Simulation summary

| Crystal | Space group | System | observed | Theory | Remark | Result |
|---|---|---|---|---|---|---|
| Hf-Ir-Cu compound HfIrCu₄ | F4̄3m, No. 216 | - | - | HSE06 | - | DOS near EF (about ±0.4 eV) 0.510 states/eV per atom |
| AlB2-type UB₂ | - | lanthanum atom occupying a uranium lattice site, 1 out of 12 | - | GGA-PBEsol | - | DOS near EF (about ±0.4 eV) 0.963 states/eV per atom |
| VWGeSi3 | Amm2 | neutral Ge vacancy, 36-atom cell | - | SCAN | - | DOS near EF (about ±0.4 eV) 0.421 states/eV per atom |
| V-Al compound V₅Al₄ | I4/mmm, No. 139 | (110) face, film 18.4 angstroms in thickness | - | GGA-PBEsol | - | surface energy per unit area 1.87 J m-2 |
| Pt-In compound Pt₄In | Imma, No. 74 | (001) face, film 6.9 angstroms in thickness | - | HISS | - | electron work function 4.40 eV |
| Nb-W-Mo compound Nb₄W₃Mo₂ | P3̄m1, No. 164 | (101̄0) face, film 7.8 angstroms in thickness | - | HSE06 | doubtful: it includes the strain energy of another functional's geometry | surface energy per unit area 3.36 J m-2 |
| Hf-V-Ru compound Hf₅VRu₄ | P4/mmm, No. 123 | (110) face, film 9.1 angstroms in thickness | - | r²SCAN | doubtful | magnetic moment per atom 0.04 μB/atom |
| calcium aluminum selenide (CaAl₂Se₄) | I422, No. 97 | (100) face, film 11.2 angstroms in thickness | - | GW (G₀W₀@r2SCAN) | - | calculated electronic band gap 4.70 eV |
| Ca-Ga-Al compound CaGa₃Al | I4mm, No. 107 | - | - | r²SCAN | - | unit-cell parameter a 4.341 Å; lattice parameter c 10.71 Å |
| Ra₂TeH₂ | - | slab cut parallel to the (101) plane, with a thickness of about 8 Å, orientation given in the ordered crystal's own axes | - | HSE12s | - | conduction band minimum below the vacuum level 0.81 eV |
| ordered Sn₀.₅Ge₀.₅Bi₂Te₄ | P2/m, No. 10 | 2D form, 2 ML | - | r2SCAN+rVV10 | - | average electron effective mass 0.10 m0 |
| Au-Al compound Au₃Al₂ | R3̄m, No. 166 | neutral aluminum on the gold site (12-fold site), supercell size: 35 atoms | - | SOGGA | - | DOS near EF (about ±0.4 eV) 0.345 states/eV per atom |
| strontium hafnium platinum oxide (Sr₂HfPtO₆) | C2/m, No. 12 | neutral platinum on the strontium site, supercell size: 30 atoms, reference: pure elements | - | HSE06 | - | formation energy 7.91 eV |
| ordered Ge₀.₄Si₀.₆ | I4̄m2, No. 119 | neutral missing silicon atom (site 2 of 3), 30-atom simulation cell, Ge-rich chemical potentials | - | HSE06 | doubtful: it includes the strain energy of another functional's geometry | formation energy 4.26 eV |
| sodium lanthanum bismuth telluride (Na₂LaBiTe₄) | P2/m, No. 10 | zirconium atom occupying a lanthanum lattice site, 1 out of 4 | - | GGA-PBEsol | - | substitutional energy 2.16 eV |
| Mg2BrI3 | Pm | sheet, 3 layers | - | HSEsol | - | ionization potential (IP) 7.01 eV |
| double perovskite TiZnLa₂O₆(010) surface | - | film 5.6 angstroms in thickness | - | HSE06 | - | nearest-neighbor distance averaged over all atoms 1.984 Å; slab thickness between the outermost nuclei 4.772 Å; shortest interatomic contact 1.818 Å |
| Ta-Rh-Ni compound TaRhNi₄ | F4̄3m, No. 216 | neutral rhodium on the nickel site, supercell size: 24 atoms, reference: pure elements | - | GGA-PBEsol | - | formation energy 0.52 eV |
| MgZrSn | P4/nmm | (001) surface, 7.8 Å film | - | HSE06 | - | calculated electronic band gap 0.00 eV |
| ramsdellite-type TiO₂ | - | cerium atom occupying a titanium lattice site, 1 out of 8 | undoped TiO2 (phase not stated): band gap = 3.2 eV | GAM | - | calculated largest spacing between adjacent energy levels near the Fermi level 1.388 eV; calculated energy separation between the highest filled and lowest empty states 1.388 eV |
| barium magnesium bismuth hydride (BaMgBiH) | P4/nmm, No. 129 | (101) face, film 8.4 angstroms in thickness | - | LDA | doubtful: it includes the strain energy of another functional's geometry | surface energy per unit area 0.65 J m-2 |
| strontium platinum silicide (Sr₂Pt₄Si₃) | I4̄m2, No. 119 | (100) face, film 4.1 angstroms in thickness | - | r²SCAN | - | DOS near EF (about ±0.2 eV) 0.468 states/eV per atom |
| lithium chromium selenide (LiCrSe₂) | R3̄m, No. 166 | - | - | GGA-PBEsol | - | mean atomic volume 17.8 Å^3/atom |
| Nb-Cu compound Nb₃Cu₂ | I4/mmm, No. 139 | tungsten atom occupying a niobium lattice site (next to 2 Cu and 12 Nb), 1 out of 15 | - | HSE06 | - | DOS near EF (about ±0.4 eV) 0.389 states/eV per atom |
| Mg9AgIn2 | P4/mmm | - | - | GGA-PBEsol | - | DOS near EF (about ±0.4 eV) 0.412 states/eV per atom |
| In₇As₅Sb₂ | C2/m, No. 12 | - | - | HSE03 | - | DOS near EF (about ±0.4 eV) 0.470 states/eV per atom |
| ordered GaP₀.₂Sb₀.₈ | Imm2, No. 44 | - | - | r²SCAN | - | calculated electronic band gap 0.31 eV |
| hafnium zirconium oxide (HfZrO) | Cmmm, No. 65 | - | - | GGA-PBEsol | - | calculated electronic band gap 0.00 eV |
| CrSi | P4/nmm | - | - | HISS | - | DOS near EF (about ±0.2 eV) 0.172 states/eV per atom; Fermi-surface average of vF 3.971 10⁵ m/s |
| MgCdZn2Te4 | R3m | (11-20) surface, 4.4 Å film | - | HSE06 | - | calculated electronic band gap 3.19 eV |
| Co-Ni-Cu compound Co₂Ni₂Cu | P3̄m1, No. 164 | (101̄0) face, film 4.3 angstroms in thickness | - | PBEsol+SOC | - | electron work function 4.56 eV |
| C14 Laves phase Cd₂Ca(101̄0) surface | - | film 5.1 angstroms in thickness | - | r2SCAN+SOC | - | electron work function 3.05 eV |